{"formula": "LiRuAs", "sg": "P4/nmm, no. 129", "xc": "DFT-r2SCAN", "ρ_ph(300 K) along the best-conducting direction (r2SCAN) [μΩ-cm]": 16.13, "maximum-to-minimum directional resistivity ratio from the r²SCAN functional": 13.38, "phonon-limited resistivity at 77 K from the Ziman formula (r2SCAN) [μΩ-cm]": 3.33, "phonon-limited (1/ρ)(dρ/dT) at T = 300 K from r2SCAN [% per K]": 0.37, "electron transport lifetime τ_tr at 300 K (Drude model, r2SCAN) [fs]": 21.1, "Drude plasma frequency calculated with r2SCAN [eV]": 3.15}
{"formula": "YCo2Si2", "sg": "I4/mmm", "xc": "DFT-r2SCAN", "ρ_ph(300 K) along the best-conducting direction (r2SCAN) [μΩ-cm]": 7.88, "maximum-to-minimum directional resistivity ratio from the r²SCAN functional": 2.09, "electron-phonon resistivity at 77 K in the Ziman approximation [μΩ-cm]": 1.20, "phonon-limited (1/ρ)(dρ/dT) at T = 300 K from r2SCAN [% per K]": 0.404, "electron transport lifetime τ_tr at 300 K (Drude model, r2SCAN) [fs]": 24.2, "Drude plasma frequency calculated with r2SCAN [eV]": 4.09}
{"formula": "Ti2TaB4", "sg": "Pmm2", "xc": "DFT-r2SCAN", "ρ_ph(300 K) along the best-conducting direction (r2SCAN) [μΩ-cm]": 8.42, "maximum-to-minimum directional resistivity ratio from the r²SCAN functional": 1.51, "phonon-limited resistivity at 77 K from the Ziman formula (r2SCAN) [μΩ-cm]": 0.47, "phonon-limited (1/ρ)(dρ/dT) at T = 300 K from r2SCAN [% per K]": 0.514, "electron momentum relaxation time at 300 K (Drude model) [fs]": 29.3, "Drude plasma frequency calculated with r2SCAN [eV]": 4.11}
{"formula": "YCu2Si2", "sg": "I4/mmm, no. 139", "xc": "DFT-r2SCAN", "ρ_ph(300 K) along the best-conducting direction (r2SCAN) [μΩ-cm]": 9.28, "maximum-to-minimum directional resistivity ratio from the r²SCAN functional": 1.07, "phonon-limited resistivity at 77 K from the Ziman formula (r2SCAN) [μΩ-cm]": 1.22, "phonon-limited (1/ρ)(dρ/dT) at T = 300 K from r2SCAN [% per K]": 0.39, "electron momentum relaxation time at 300 K (Drude model) [fs]": 19.4, "Drude plasma frequency calculated with r2SCAN [eV]": 5.10}
{"formula": "La3TlN", "sg": "Pm-3m, no. 221", "xc": "DFT-r2SCAN", "ρ_ph(300 K) along the best-conducting direction (r2SCAN) [μΩ-cm]": 42.08, "maximum-to-minimum directional resistivity ratio from the r²SCAN functional": 1, "phonon-limited resistivity at 77 K from the Ziman formula (r2SCAN) [μΩ-cm]": 7.27, "phonon-limited (1/ρ)(dρ/dT) at T = 300 K from r2SCAN [% per K]": 0.365, "electron transport lifetime τ_tr at 300 K (Drude model, r2SCAN) [fs]": 12.3, "Drude plasma frequency calculated with r2SCAN [eV]": 3.07}
{"formula": "antifluorite diiridium phosphide", "xc": "DFT-r2SCAN", "ρ_ph(300 K) along the best-conducting direction (r2SCAN) [μΩ-cm]": 3.83, "maximum-to-minimum directional resistivity ratio from the r²SCAN functional": 1, "phonon-limited resistivity at 77 K from the Ziman formula (r2SCAN) [μΩ-cm]": 0.62, "phonon-limited (1/ρ)(dρ/dT) at T = 300 K from r2SCAN [% per K]": 0.37, "electron transport lifetime τ_tr at 300 K (Drude model, r2SCAN) [fs]": 20.3, "Drude plasma frequency calculated with r2SCAN [eV]": 7.94}
{"formula": "LaNiPdAl5", "sg": "Imm2, no. 44", "xc": "DFT-r2SCAN", "ρ_ph(300 K) along the best-conducting direction (r2SCAN) [μΩ-cm]": 11.11, "maximum-to-minimum directional resistivity ratio from the r²SCAN functional": 1.51, "phonon-limited resistivity at 77 K from the Ziman formula (r2SCAN) [μΩ-cm]": 1.91, "phonon-limited (1/ρ)(dρ/dT) at T = 300 K from r2SCAN [% per K]": 0.372, "electron transport lifetime τ_tr at 300 K (Drude model, r2SCAN) [fs]": 15.4, "Drude plasma frequency calculated with r2SCAN [eV]": 4.91}
{"formula": "ScMgRh4Tl2", "sg": "P4/mmm, no. 123", "xc": "DFT-r2SCAN", "ρ_ph(300 K) along the best-conducting direction (r2SCAN) [μΩ-cm]": 9.27, "maximum-to-minimum directional resistivity ratio from the r²SCAN functional": 1.04, "phonon-limited resistivity at 77 K from the Ziman formula (r2SCAN) [μΩ-cm]": 1.64, "phonon-limited (1/ρ)(dρ/dT) at T = 300 K from r2SCAN [% per K]": 0.36, "electron momentum relaxation time at 300 K (Drude model) [fs]": 41.2, "Drude plasma frequency calculated with r2SCAN [eV]": 3.54}
{"formula": "La4PSe3", "sg": "Pm-3m, no. 221", "xc": "DFT-r2SCAN", "ρ_ph(300 K) along the best-conducting direction (r2SCAN) [μΩ-cm]": 19.99, "maximum-to-minimum directional resistivity ratio from the r²SCAN functional": 1, "phonon-limited resistivity at 77 K from the Ziman formula (r2SCAN) [μΩ-cm]": 3.64, "phonon-limited (1/ρ)(dρ/dT) at T = 300 K from r2SCAN [% per K]": 0.352, "electron transport lifetime τ_tr at 300 K (Drude model, r2SCAN) [fs]": 11.2, "Drude plasma frequency calculated with r2SCAN [eV]": 4.68}
{"formula": "LaTiGe3", "sg": "P63/mmc, no. 194", "xc": "DFT-r2SCAN", "ρ_ph(300 K) along the best-conducting direction (r2SCAN) [μΩ-cm]": 27.87}
{"formula": "LiPt2Zn", "sg": "Fm-3m, no. 225", "xc": "DFT-r2SCAN", "ρ_ph(300 K) along the best-conducting direction (r2SCAN) [μΩ-cm]": 4.23, "maximum-to-minimum directional resistivity ratio from the r²SCAN functional": 1, "phonon-limited resistivity at 77 K from the Ziman formula (r2SCAN) [μΩ-cm]": 0.82, "phonon-limited (1/ρ)(dρ/dT) at T = 300 K from r2SCAN [% per K]": 0.358, "electron transport lifetime τ_tr at 300 K (Drude model, r2SCAN) [fs]": 24.1, "Drude plasma frequency calculated with r2SCAN [eV]": 6.94}
{"formula": "LiPd2Sn", "sg": "Fm-3m, no. 225", "xc": "DFT-r2SCAN", "ρ_ph(300 K) along the best-conducting direction (r2SCAN) [μΩ-cm]": 9.26}
{"formula": "SrRu2P2", "sg": "I4/mmm, no. 139", "xc": "DFT-r2SCAN", "ρ_ph(300 K) along the best-conducting direction (r2SCAN) [μΩ-cm]": 22.21, "maximum-to-minimum directional resistivity ratio from the r²SCAN functional": 1.13, "phonon-limited resistivity at 77 K from the Ziman formula (r2SCAN) [μΩ-cm]": 3.46, "phonon-limited (1/ρ)(dρ/dT) at T = 300 K [% per K]": 0.38, "electron transport lifetime τ_tr at 300 K (Drude model, r2SCAN) [fs]": 14.7, "Drude plasma frequency calculated with r2SCAN [eV]": 3.80}
{"formula": "cubic perovskite CaPdH3", "xc": "DFT-r2SCAN", "ρ_ph(300 K) along the best-conducting direction (r2SCAN) [μΩ-cm]": 4.28, "maximum-to-minimum directional resistivity ratio from the r²SCAN functional": 1, "electron-phonon resistivity at 77 K in the Ziman approximation [μΩ-cm]": 0.17, "phonon-limited (1/ρ)(dρ/dT) at T = 300 K from r2SCAN [% per K]": 0.78, "electron transport lifetime τ_tr at 300 K (Drude model, r2SCAN) [fs]": 34.4, "Drude plasma frequency calculated with r2SCAN [eV]": 5.76}
{"formula": "ZrTa2Tc2Os", "sg": "Cmmm, no. 65", "xc": "DFT-r2SCAN", "ρ_ph(300 K) along the best-conducting direction (r2SCAN) [μΩ-cm]": 4.25, "maximum-to-minimum directional resistivity ratio from the r²SCAN functional": 1.45, "phonon-limited resistivity at 77 K from the Ziman formula (r2SCAN) [μΩ-cm]": 0.61, "phonon-limited (1/ρ)(dρ/dT) at T = 300 K from r2SCAN [% per K]": 0.374, "electron transport lifetime τ_tr at 300 K (Drude model, r2SCAN) [fs]": 40.7, "Drude plasma frequency calculated with r2SCAN [eV]": 5.00}
{"formula": "YSiH", "sg": "Cmcm, no. 63", "xc": "DFT-r2SCAN", "ρ_ph(300 K) along the best-conducting direction (r2SCAN) [μΩ-cm]": 11.70, "maximum-to-minimum directional resistivity ratio from the r²SCAN functional": 2.52, "phonon-limited resistivity at 77 K from the Ziman formula (r2SCAN) [μΩ-cm]": 2.23, "phonon-limited (1/ρ)(dρ/dT) at T = 300 K from r2SCAN [% per K]": 0.434, "electron transport lifetime τ_tr at 300 K (Drude model, r2SCAN) [fs]": 21.9, "Drude plasma frequency calculated with r2SCAN [eV]": 3.48}
{"formula": "Rb2K7(BH4)2", "sg": "I-4m2, no. 119", "xc": "DFT-r2SCAN", "ρ_ph(300 K) along the best-conducting direction (r2SCAN) [μΩ-cm]": 7.46, "maximum-to-minimum directional resistivity ratio from the r²SCAN functional": 616.95, "phonon-limited resistivity at 77 K from the Ziman formula (r2SCAN) [μΩ-cm]": 2.53, "phonon-limited (1/ρ)(dρ/dT) at T = 300 K from r2SCAN [% per K]": 0.341, "electron transport lifetime τ_tr at 300 K (Drude model, r2SCAN) [fs]": 58.2, "Drude plasma frequency calculated with r2SCAN [eV]": 2.74}
{"formula": "NaNb3B8", "sg": "P6/mmm, no. 191", "xc": "DFT-r2SCAN", "ρ_ph(300 K) along the best-conducting direction (r2SCAN) [μΩ-cm]": 10.62, "maximum-to-minimum directional resistivity ratio from the r²SCAN functional": 1.97, "phonon-limited resistivity at 77 K from the Ziman formula (r2SCAN) [μΩ-cm]": 0.99, "phonon-limited (1/ρ)(dρ/dT) at T = 300 K from r2SCAN [% per K]": 0.492, "electron transport lifetime τ_tr at 300 K (Drude model, r2SCAN) [fs]": 19.9, "Drude plasma frequency calculated with r2SCAN [eV]": 3.94}
{"formula": "D023 hafnium trialuminide", "xc": "DFT-r2SCAN", "ρ_ph(300 K) along the best-conducting direction (r2SCAN) [μΩ-cm]": 9.18, "maximum-to-minimum directional resistivity ratio from the r²SCAN functional": 2.05, "phonon-limited resistivity at 77 K from the Ziman formula (r2SCAN) [μΩ-cm]": 1.20, "phonon-limited (1/ρ)(dρ/dT) at T = 300 K from r2SCAN [% per K]": 0.393, "electron transport lifetime τ_tr at 300 K (Drude model, r2SCAN) [fs]": 20.2, "Drude plasma frequency calculated with r2SCAN [eV]": 4.68}
{"formula": "thorium monophosphide", "sg": "Fm-3m, no. 225", "xc": "DFT-r2SCAN", "ρ_ph(300 K) along the best-conducting direction (r2SCAN) [μΩ-cm]": 14.00}
{"formula": "Rb2Na5CaH4", "sg": "P4/mmm, no. 123", "xc": "DFT-r2SCAN", "ρ_ph(300 K) along the best-conducting direction (r2SCAN) [μΩ-cm]": 11.19, "maximum-to-minimum directional resistivity ratio from the r²SCAN functional": 191.36, "phonon-limited resistivity at 77 K from the Ziman formula (r2SCAN) [μΩ-cm]": 3.13, "phonon-limited (1/ρ)(dρ/dT) at T = 300 K from r2SCAN [% per K]": 0.375, "electron transport lifetime τ_tr at 300 K (Drude model, r2SCAN) [fs]": 25.9, "Drude plasma frequency calculated with r2SCAN [eV]": 3.36}
{"formula": "stumpflite (PtSb)", "xc": "DFT-r2SCAN", "ρ_ph(300 K) along the best-conducting direction (r2SCAN) [μΩ-cm]": 17.15, "maximum-to-minimum directional resistivity ratio from the r²SCAN functional": 1.23, "phonon-limited resistivity at 77 K from the Ziman formula (r2SCAN) [μΩ-cm]": 3.98, "phonon-limited (1/ρ)(dρ/dT) at T = 300 K from r2SCAN [% per K]": 0.34, "electron transport lifetime τ_tr at 300 K (Drude model, r2SCAN) [fs]": 6.3, "Drude plasma frequency calculated with r2SCAN [eV]": 6.51}
{"formula": "Ba3Ge2C6H3", "sg": "R3m, no. 160", "xc": "DFT-r2SCAN", "ρ_ph(300 K) along the best-conducting direction (r2SCAN) [μΩ-cm]": 11.92, "maximum-to-minimum directional resistivity ratio from the r²SCAN functional": 79.89, "phonon-limited resistivity at 77 K from the Ziman formula (r2SCAN) [μΩ-cm]": 2.27, "phonon-limited (1/ρ)(dρ/dT) at T = 300 K from r2SCAN [% per K]": 0.64, "electron transport lifetime τ_tr at 300 K (Drude model, r2SCAN) [fs]": 36.9, "Drude plasma frequency calculated with r2SCAN [eV]": 2.73}
{"formula": "BaAgPb", "sg": "P-6m2", "xc": "DFT-r2SCAN", "ρ_ph(300 K) along the best-conducting direction (r2SCAN) [μΩ-cm]": 53.29}